Calculated properties

## Mn2RuSbO6 (space group P1, no. 1)
r2SCAN+U results
remark: the magnetic order is undecided
magnetization M: 0.00 μ_B/atom

## MnCoB (space group Pmma, no. 51)
r2SCAN results
magnetization M: 0.00 μ_B/atom

## KAgO2 (space group P4/mmm, no. 123)
r2SCAN results
remark: the magnetic order is undecided
magnetization M: 0.14 μ_B/atom

## LiBaBr3 (space group P-62c, no. 190)
r2SCAN results
magnetization M: 0.00 μ_B/atom

## TiTe2 (titanium ditelluride) (space group R-3m, no. 166)
r2SCAN+D4 results
magnetization M: 0.00 μ_B/atom

## RhSb (space group P63/mmc, no. 194)
PBE results
magnetization M: 0.00 μ_B/atom

## Tl2PbCdTe4 (space group I-42m, no. 121)
HSEsol results
magnetization M: 0.00 μ_B/atom

## TlAsF6 (space group Fm-3m)
r2SCAN results
magnetization M: 0.00 μ_B/atom

## SmSbSe (space group P4/nmm, no. 129)
r2SCAN+rVV10 results
remark: 4f moments left out
magnetization M: 0.00 μ_B/atom

## K2Ga2O(BO3)2 (space group P321, no. 150)
HSE06 results
magnetization M: 0.00 μ_B/atom

## NaCuFe2Se3S (space group P1, no. 1)
r2SCAN results
magnetization M: 0.00 μ_B/atom

## AgHTe (space group P213, no. 198)
r2SCAN results
magnetization M: 0.00 μ_B/atom

## Ti4FeB7 (space group Pmm2, no. 25)
r2SCAN results
remark: the magnetic order is undecided
magnetization M: 0.00 μ_B/atom

## CdFeF5 (space group Immm, no. 71)
r2SCAN results
magnetization M: 0.00 μ_B/atom

## Na11Mn8(AsO4)As8 (space group P2, no. 3)
r2SCAN results
magnetization M: 0.00 μ_B/atom

## Li2VF5 (space group C2/c, no. 15)
r2SCAN+U results
magnetization M: 0.00 μ_B/atom